Relaxed structures from a DFT study of the aqueous cleavage of the In-N bond of InCl2(H2O)-NHIn(OH)2(H2O) (a cluster model of InN) by HF2⁻; 3 further explicit waters

They can include metastable forms and fragments. Learned potentials proposed many of the starting structures.

The reactants' complex (2 Cl, 2 F, 14 H, 2 In, 1 N and 7 O atoms, charge -1, singlet), relaxed in B3LYP-D4 in a continuum of water:
28
pbc="F F F"
O -2.029 -3.112 0.29
In -0.975 -1.363 0.198
O -0.347 -0.551 2.119
O 0.963 -2.477 0.128
N -0.42 -0.168 -1.505
In -0.325 1.966 -1.164
O 0.148 2.53 0.748
Cl -2.516 2.769 -1.842
Cl 1.366 2.916 -2.624
F 2.878 -0.927 -0.105
F -1.861 1.477 2.306
O 1.924 0.701 1.71
O 2.507 -0.324 -2.619
O -2.822 -0.026 0.544
H -2.971 -2.911 0.392
H -0.928 0.253 2.328
H 1.111 -3.04 0.904
H 1.783 -1.856 0.049
H -1.105 -0.332 -2.25
H 0.489 -0.469 -1.884
H -0.59 2.241 1.334
H -3.12 0.462 -0.242
H 2.325 0.167 0.975
H 1.394 1.426 1.284
H 2.696 -0.506 -1.659
H 2.394 0.639 -2.676
H 0.582 -0.161 2.03
H -2.548 0.674 1.231

The products' complex (2 Cl, 2 F, 14 H, 2 In, 1 N and 7 O atoms, charge -1, singlet), relaxed in B3LYP-D4 in a continuum of water:
28
pbc="F F F"
O 0.78 0.293 -1.491
In 2.03 -0.553 -0.048
O 1.239 -0.65 1.901
O 3.902 -1.299 -0.521
N 2.883 1.523 0.39
In -2.512 -1.089 0.491
O -1.15 0.218 1.546
Cl -4.267 -2.257 1.692
Cl -2.198 -1.319 -1.921
F -1.142 -2.662 0.864
F -3.715 0.627 0.259
O -2.974 2.643 -1.239
O 1.099 -2.657 -0.365
O -0.475 2.196 -0.09
H -0.006 1.544 -0.687
H 1.221 -1.569 2.209
H 0.051 -0.313 -1.705
H -3.306 1.863 -0.721
H 3.326 1.936 -0.436
H 3.587 1.504 1.132
H -0.221 -0.188 1.733
H 2.144 2.166 0.688
H -3.009 2.363 -2.166
H 3.832 -2.244 -0.723
H 0.935 -2.857 -1.3
H -1.302 2.438 -0.566
H -0.953 1.033 0.987
H 0.202 -2.69 0.087

An intermediate (2 Cl, 2 F, 14 H, 2 In, 1 N and 7 O atoms, charge -1, singlet), relaxed in B3LYP-D4 in a continuum of water:
28
pbc="F F F"
O -1.491 0.833 1.036
In 0.453 0.165 1.518
O 0.964 0.027 3.502
O 1.039 2.416 1.506
N 1.698 -0.056 -0.211
In 1.075 0.921 -2.119
O -1.165 0.741 -1.538
Cl 3.48 1.118 -2.86
Cl 0.121 2.019 -4.159
F 1.079 2.777 -1.019
F 0.786 -1.047 -2.905
O -2.968 -1.276 1.708
O -0.352 -1.964 1.302
O -0.045 -2.841 -1.211
H -1.654 1.726 1.376
H 0.885 -0.896 3.787
H 1.096 2.655 0.529
H 1.918 2.585 1.879
H 2.622 0.325 0.01
H -1.369 0.845 -0.55
H -1.679 1.42 -2.002
H 1.851 -1.049 -0.405
H -2.57 -0.397 1.454
H -3.567 -1.507 0.982
H -0.248 -2.29 0.362
H -1.329 -1.914 1.457
H 0.251 -2.152 -1.869
H -0.882 -3.182 -1.56

An intermediate (2 Cl, 2 F, 14 H, 2 In, 1 N and 7 O atoms, charge -1, singlet), relaxed in B3LYP-D4 in a continuum of water:
28
pbc="F F F"
O -1.33 0.946 1.205
In 0.618 0.224 1.493
O 1.468 0.046 3.352
O 1.366 2.44 1.453
N 1.636 -0.017 -0.405
In 1.006 1.378 -1.955
O -1.163 0.97 -1.46
Cl 3.307 2.216 -2.465
Cl 0.45 0.755 -4.243
F 0.58 3.16 -0.936
F -1.903 -1.447 -1.774
O -2.778 -1.302 0.738
O -0.207 -1.912 1.408
O 0.259 -2.667 -1.133
H -1.463 1.802 1.639
H 1.262 -0.832 3.709
H 0.997 2.98 2.169
H 1.052 2.853 0.602
H 2.648 0.071 -0.277
H -1.443 0.018 -1.654
H -1.307 1.07 -0.474
H 1.465 -0.973 -0.74
H -2.459 -0.394 0.963
H -2.54 -1.395 -0.22
H 0.054 -2.32 0.537
H -1.194 -1.823 1.312
H -0.596 -2.246 -1.453
H 0.216 -3.599 -1.391

An intermediate (2 Cl, 2 F, 14 H, 2 In, 1 N and 7 O atoms, charge -1, singlet), relaxed in B3LYP-D4 in a continuum of water:
28
pbc="F F F"
O -1.553 0.435 1.247
In 0.5 -0.018 1.439
O 1.157 -0.546 3.311
O 0.916 2.274 1.625
N 1.623 0.169 -0.377
In 0.629 1.205 -2.084
O -1.368 0.283 -1.39
Cl 2.885 1.9 -2.967
Cl -0.632 2.211 -3.965
F 0.308 2.88 -0.792
F -0.662 -2.231 -1.58
O 0.746 -0.855 -3.182
O -0.084 -2.158 0.911
O -2.609 -1.904 2.006
H -1.763 1.297 1.635
H 1.615 0.205 3.718
H 0.341 2.722 2.265
H 0.664 2.632 0.72
H 2.493 0.674 -0.188
H -1.254 -0.705 -1.453
H -1.539 0.444 -0.415
H 1.91 -0.759 -0.7
H 0.256 -1.517 -2.594
H 1.659 -1.178 -3.252
H -0.282 -2.226 -0.078
H -0.956 -2.306 1.351
H -2.356 -0.958 1.816
H -2.645 -1.969 2.972

The products' complex (2 Cl, 2 F, 14 H, 2 In, 1 N and 7 O atoms, charge -1, singlet), relaxed in B3LYP-D4 in a continuum of water:
28
pbc="F F F"
O 0.511 0.885 -1.292
In 1.903 0.034 0.043
O 1.023 -0.447 1.877
O 3.841 -0.328 -0.576
N 2.457 2.096 0.863
In -2.71 -1.285 0.258
O -1.478 0.165 1.442
Cl -3.666 -2.234 2.36
Cl -3.945 -2.754 -1.358
F -1.031 -2.595 0.319
F -4.048 0.311 0.103
O -1.695 -0.423 -1.607
O 1.258 -2.077 -0.65
O -1.01 2.524 0.155
H -0.424 2.024 -0.478
H -0.524 -0.119 1.638
H 0.926 1.168 -2.121
H -1.553 -1.114 -2.273
H 3.132 2.041 1.631
H 1.627 2.577 1.221
H -1.398 1.053 1.005
H 2.866 2.697 0.143
H -0.803 0.056 -1.501
H 3.901 -1.222 -0.944
H 1.203 -2.151 -1.615
H -1.771 2.811 -0.372
H 1.074 -1.403 2.03
H 0.336 -2.29 -0.301

The reactants' complex (2 Cl, 2 F, 14 H, 2 In, 1 N and 7 O atoms, charge -1, singlet), relaxed in B3LYP-D4 in a continuum of water:
28
pbc="F F F"
O -0.056 -0.557 2.032
In -0.763 -1.523 0.306
O 2.096 1.329 -2.13
O 1.251 -2.43 -0.363
N -0.469 -0.006 -1.184
In 0.492 1.904 -0.554
O -0.807 1.944 1.283
Cl -0.989 3.17 -2.132
Cl 1.784 3.923 0.086
F 3.037 -0.744 -0.989
F -3.225 1.575 0.789
O 1.917 0.731 0.847
O -1.373 -3.489 0.358
O -2.921 -0.876 0.712
H -0.1 -1.09 2.839
H 2.795 1.995 -2.231
H 1.64 -3.04 0.283
H 1.983 -1.779 -0.619
H -1.375 0.252 -1.584
H 0.072 -0.39 -1.963
H -1.802 1.859 1.06
H -3.545 -1.246 0.068
H 2.436 0.112 0.266
H 1.338 0.16 1.425
H -0.602 1.105 1.772
H -2.285 -3.528 0.682
H 2.55 0.496 -1.781
H -3.08 0.144 0.723
